rhombohedral BiAlO3 [R3c] by DFT (LDA) => ΔHf -2.29 eV atom⁻¹
orthorhombic NbTi3Si2Ge2 [Pmmm] by DFT (PBEsol) => ΔHf -0.51 eV atom⁻¹
orthorhombic HfMo3CN3 [Amm2] by TM (remark: doubtful: it includes the strain energy of another functional's geometry) => ΔHf -0.58 eV atom⁻¹
Ru2N [P63/mmc] by DFT (PBEsol) => ΔHf 0.30 eV atom⁻¹
tetragonal RbK2CuSe2 [I4/mmm] by DFT (PBEsol) => ΔHf -0.79 eV atom⁻¹
tetragonal BeAu2 [I4/mmm] by PET-OMat-S (machine-learned potential) => ΔHf -0.17 eV atom⁻¹
orthorhombic ordered NiGe0.5Si0.5 [Pmc21] by DFT (LDA) => ΔHf -0.48 eV atom⁻¹
TaTi5C3 [P31m] by DFT (PBEsol) => ΔHf -0.66 eV atom⁻¹
tetragonal Ba2F2ClBr [P4mm] by DFT (r2SCAN) => ΔHf -3.57 eV atom⁻¹
tetragonal Ti2Ni5Pd [I4/mmm] by DFT (r2SCAN) => ΔHf -0.45 eV atom⁻¹
SC16 GaAs by hybrid DFT (HSE06) (remark: doubtful: it includes the strain energy of another functional's geometry) => ΔHf -0.30 eV atom⁻¹; vs experiment: GaAs (F-43m): formation enthalpy -17 kcal/mol (298 K)
Sr3SeTe2 [Immm] by PET-OMat-S (machine-learned potential) => ΔHf -1.84 eV atom⁻¹